First-principles data

HSE12s predicts that the (10-10) surface plane of hexagonal ZrTaAlC (space group P63mc, No. 186) (13.7 Å thick film) (remark: doubtful: it includes the strain energy of another functional's geometry) has a surface energy of 2.9 J/m2. PBEsol predicts that the (11-20) surface plane of rhombohedral MgYPt4Al2 (space group R-3m, No. 166) (4.3 Å thick film) (remark: doubtful) has an electronic density of states near the Fermi level (within about 0.2 eV) of 0.406 states/eV per atom. HSE06 gives hexagonal ScTiPt (space group P-62m, No. 189) an electronic density of states near the Fermi level (within about 0.4 eV) of 0.469 states/eV per atom. r2SCAN gives monoclinic ordered Ge0.5Si0.5O2 (space group Cc, No. 9) (remark: doubtful) a harmonic mean of the directional hole effective masses of 7.096 mₑ.